DFT results

Q: What does ωB97M-V//ωB97X-D3(BJ) give for the gas-phase dissociation SnMe3F⁺ → SnMe2F⁺ + CH3 (remark: not checked against measurements)?
A: The reaction energy for dissociation at 0 K is 0.81 eV.

Task: estimate the ωB97M-V//ωB97X-D3(BJ) result for the gas-phase dissociation SbMe3⁺ → SbMe2 + CH3⁺ (remark: not checked against measurements).
Answer: reaction energy for dissociation at 0 K 4.38 eV

Q: What does ωB97M-V//ωB97X-D3(BJ) give for the gas-phase dissociation SnMe3Et⁺ → SnMe3⁺ + C2H5 (remark: not checked against measurements)?
A: The reaction energy for dissociation at 0 K is 0.97 eV.

Task: estimate the ωB97M-V//ωB97X-D3(BJ) result for the gas-phase dissociation C2F5CH2OH⁻ (in loosely held pieces) → C2F5⁻ + CH2OH (parent molecule: 2,2,3,3,3-pentafluoro-1-propanol) (remark: not checked against measurements).
Answer: reaction energy for dissociation at 0 K 2.23 eV

Task: estimate the ωB97M-V//ωB97X-D3(BJ) result for the reaction CoHCl⁺(g, rearranged) → CoCl⁺(g) + H(g) (remark: not checked against measurements).
Answer: reaction energy for dissociation at 0 K 2.87 eV

Q: What does ωB97M-V//ωB97X-D3(BJ) give for the gas-phase dissociation MoCpH⁻ → MoCp⁻ + H (remark: not checked against measurements)?
A: The reaction energy for dissociation at 0 K is 3.02 eV.

Q: What does ωB97M-V//ωB97X-D3(BJ) give for TaO⁻ formation by gas-phase elimination of atomic O from TaO<sub>2</sub>⁻ (remark: not checked against measurements)?
A: The reaction energy for dissociation at 0 K is 8.02 eV.

Task: estimate the ωB97M-V//ωB97X-D3(BJ) result for the gas-phase dissociation HfCl3(OEt)⁺ → HfCl2(OEt)⁺ + Cl (remark: not checked against measurements).
Answer: reaction energy for dissociation at 0 K 2.02 eV

Q: What does ωB97M-V//ωB97X-D3(BJ) give for the gas-phase dissociation AlCl2(hfac)⁻ → AlCl(hfac) + Cl⁻ (hfac: hexafluoroacetylacetonato) (remark: not checked against measurements)?
A: The reaction energy for dissociation at 0 K is 3.82 eV.

Task: estimate the ωB97M-V//ωB97X-D3(BJ) result for the reaction RuHCl3⁺(g, rearranged) → RuCl3⁺(g) + H(g) (remark: not checked against measurements; a ground state's spin is unsure).
Answer: reaction energy for dissociation at 0 K 2.72 eV

Q: What does ωB97M-V//ωB97X-D3(BJ) give for the gas-phase dissociation HiPr-amd⁺ → CH3CHNC(CH3)NHCH(CH3)2 + CH3⁺ (parent molecule: N,N'-diisopropylacetamidine) (remark: not checked against measurements)?
A: The reaction energy for dissociation at 0 K is 5.30 eV.

Q: What does ωB97M-V//ωB97X-D3(BJ) give for the gas-phase dissociation SnMe(NMe2)⁺ → SnMe + NMe2⁺ (remark: not checked against measurements; a ground state's spin is unsure; the ion is taken intact, though it has a lower isomer)?
A: The reaction energy for dissociation at 0 K is 3.99 eV.